[transition-state theory on r2SCAN+rVV10] pristine Ru(0001), reaction HfI4 → HfI3* + I* at a full inhibitor layer of pyridine (bound by pyridine → pyridine*; 2.5 per nm²), 1.57 nm² supercell, gas pressure 10 Pa (remark: not checked against measurements; from a constrained structure, not a true saddle; the inhibitors move aside, over an unknown barrier; with estimated vibrations): lg(k_rev/s⁻¹), T = 250 °C = 12.1, log10 of the forward rate per site in s⁻¹ at 250 °C, ignoring the reverse reaction = 3.9
[transition-state theory on r2SCAN+rVV10] (0001) surface of β-Si3N4 with 6.0 OH and 6.0 NH groups per square nanometre, reaction O-H* + Hf(NMe2)4 → O-Hf(NMe2)3* + HNMe2 (Hf(NMe2)4 = tetrakis(dimethylamido)hafnium), 1.50 nm² supercell, gas pressure 10 Pa (remark: this method missed its lab check on sticking probabilities; a lower path may exist; the slab has a lower form): lg(k_rev/s⁻¹), T = 250 °C = 7.3, lg of the reactive collision probability at the surface at 250 °C = 0.0
[transition-state theory on rev-vdW-DF2//r2SCAN+rVV10] pristine Mo(110), reaction MoCl5 → MoCl4* + Cl* at a full inhibitor layer of hexafluoroacetylacetone (enol) (bound by Hhfac → C5HO2F6* + ½ H2; 2.6 per nm²), 1.54 nm² supercell, gas pressure 10 Pa (remark: not checked against measurements; from a constrained structure, not a true saddle; its electronic state is in doubt; the top may be a constrained point on the way into the layer; with estimated vibrations): lg(k_rev/s⁻¹), T = 400 °C = 3.3
[transition-state theory on optB88-vdW//r2SCAN+rVV10] clean TiN (100) facet, reaction MoOF4 → MoOF3* + F* at a full inhibitor layer of butanethiol (bound by BuSH → C4H9S* + ½ H2; 5.6 per nm²), 1.78 nm² supercell, gas pressure 10 Pa (remark: not checked against measurements; from a constrained structure, not a true saddle; other bonds change too; the inhibitors move aside, over an unknown barrier; the reference layer relaxed to a lower form; the top may be a constrained point on the way into the layer; with estimated vibrations): lg(k_rev/s⁻¹), T = 400 °C = -0.9, lg of the reactive collision probability at the surface at 400 °C = -9.8
[transition-state theory on optB88-vdW//r2SCAN+rVV10] bare W(110), reaction SiH(NMe2)3 → Si(NMe2)3* + H* (SiH(NMe2)3 = tris(dimethylamino)silane) at a full inhibitor layer of (dimethylamino)trimethylsilane (bound by SiMe3(NMe2) → SiC5H14N* + ½ H2; 2.0 per nm²), 1.48 nm² cell, gas at 10 Pa (remark: not checked against measurements; a product has no bond to the surface, and might desorb; from a constrained structure, not a true saddle; other bonds change too; with estimated vibrations): lg(k_rev/s⁻¹), T = 250 °C = -17.3
[transition-state theory on optB88-vdW//r2SCAN+rVV10] a-Al2O3 with a surface OH coverage of 7.2 per nm², reaction [C2H3O2]* + Hf(NMe2)4 → NMe2* + [C2H3O2]Hf(NMe2)3* (Hf(NMe2)4 = tetrakis(dimethylamido)hafnium) at a full inhibitor layer of acetic acid (bound by AcOH + OH* → C2H3O2* + H2O; 5.4 per nm²), less one molecule per cell,, 1.11 nm² supercell, gas pressure 10 Pa (remark: not checked against measurements; in the adsorbed product the ligand only bridges to the surface; one patch of a glass that a learned potential made; the reference layer relaxed to a lower form; the slab has a lower form; with estimated vibrations): lg(k_rev/s⁻¹), T = 250 °C = -1.3
[transition-state theory on rev-vdW-DF2//r2SCAN+rVV10] a-HfO2 with a surface OH coverage of 6.7 per nm², reaction [C2H5O]* + HfI4 → I* + [C2H5O]HfI3 at a full inhibitor layer of ethanol (bound by EtOH + OH* → C2H5O* + H2O; 5.9 per nm²), 1.19 nm² supercell, gas pressure 10 Pa (remark: not checked against measurements; from a constrained structure, not a true saddle; in the adsorbed product the ligand only bridges to the surface; one patch of a glass that a learned potential made; the products lie above the transition state; with estimated vibrations): lg(k_rev/s⁻¹), T = 250 °C = 11.3
[transition-state theory on HSE06-D3(BJ)//r2SCAN+rVV10] a-SiO2 with a surface OH coverage of 4.1 per nm², reaction O-H* + Hf(NEtMe)4 → O-Hf(NEtMe)3* + HNEtMe (Hf(NEtMe)4 = tetrakis(ethylmethylamido)hafnium) at a full inhibitor layer of trimethoxy(propyl)silane (bound by Si(nPr)(OMe)3 + H* → SiC5H13O2* + CH4O; 2.8 per nm²), less one molecule per cell,, 1.45 nm² supercell, gas pressure 10 Pa (remark: not checked against measurements; from a constrained structure, not a true saddle; one patch of a glass that a learned potential made; the slab has a lower form; with estimated vibrations): lg(k_rev/s⁻¹), T = 250 °C = 6.6, lg of the reactive collision probability at the surface at 250 °C = -4.3
[transition-state theory on optB88-vdW//r2SCAN+rVV10] hydroxylated m-ZrO2(-111) with 4.5 bridging OH/nm², reaction O-H* + HfCp2Me2 → O-Hf(C5H5)2Me* + CH4 (HfCp2Me2 = bis(cyclopentadienyl)dimethylhafnium), 1.33 nm² supercell, gas pressure 10 Pa (remark: r2SCAN+rVV10 missed its lab check on sticking probabilities): lg(k_rev/s⁻¹), T = 250 °C = -8.3, lg of the reactive collision probability at the surface at 250 °C = -0.2
[transition-state theory on rev-vdW-DF2//r2SCAN+rVV10] pristine Cu(111), reaction HfCp(NMe2)3 → C11H22HfN3* + H* (by C-H scission; HfCp(NMe2)3 = (cyclopentadienyl)tris(dimethylamido)hafnium) at a full inhibitor layer of 3-hexyne (bound by hexyne → C6H9* + ½ H2; 2.7 per nm²), 1.48 nm² supercell, gas pressure 10 Pa (remark: not checked against measurements; a product has no bond to the surface, and might desorb; an unconfirmed saddle; the inhibitors move aside, over an unknown barrier; with estimated vibrations): lg(k_rev/s⁻¹), T = 250 °C = 10.4